Computed values

alpha-Al2O3, pair made of calcium incorporated on the aluminum sublattice and carbon incorporated on the oxygen sublattice (Ca_Al–C_O), charge 0, spin 1/2, about C1 symmetry, nucleus: Ca with 5 O at 2.10 to 2.48 Å and 1 C at 2.31 Å, part of the defect, 2.31 Å from the atom with the most spin; r2SCAN on HSE06 geometries (remark: this charge is never the stable one); quadrupole coupling eQVzz/h of ⁴³Ca: -5.33 MHz; net spin on the atom (in its Voronoi cell): 0.005 electrons
β-Ga2O3, pair made of zirconium incorporated on the gallium sublattice and calcium incorporated on the gallium sublattice (Zr_Ga–Ca_Ga), charge +1, spin 1/2, on the Ga site with 6 O at a mean 2.00 Å and the Ga site with 6 O at a mean 2.00 Å, about C1 symmetry, nucleus: Ca with 6 O at 2.15 to 2.31 Å, part of the defect, 2.29 Å from the atom with the most spin; r2SCAN on HSE06 geometries; quadrupole coupling eQVzz/h of ⁴³Ca: -3.24 MHz; net spin on the atom (in its Voronoi cell): -0.003 electrons